bare (100)-oriented copper surface, S atom (bonded to H and C, and to 2 Cu of the surface) of intact adsorbed EtSH, coverage = 0.99/nm2; r²SCAN+rVV10; d(S–H): 1.35 Å; d(S–C): 1.83 Å; closest S–Cu contact distance to the surface: 2.27 Å; d_max(S–Cu) to the surface: 2.30 Å; height relative to the topmost heavy atom of the surface before adsorption: 1.9 Å
bare (10-10) β-Si3N4, S atom (bonded to 2 H, and to Si of the surface) of intact adsorbed H2S, coverage = 0.76/nm2; r²SCAN+rVV10; d(S–H): 1.35 Å; interatomic distance of the S-Si bond (adsorbate to substrate): 2.37 Å; height relative to the topmost heavy atom of the surface before adsorption: 2.6 Å
clean m-HfO2(-111), S atom (bonded to H and C, and to Hf of the surface; donating an H bond to O) of intact adsorbed BuSH, coverage = 0.76/nm2; r²SCAN+rVV10; d(S–H): 1.38 Å; d(S–C): 1.82 Å; interatomic distance of the S-Hf bond (adsorbate to substrate): 2.78 Å; H···O distance of the donated hydrogen bond: 1.87 Å; height relative to the topmost heavy atom of the surface before adsorption: 1.6 Å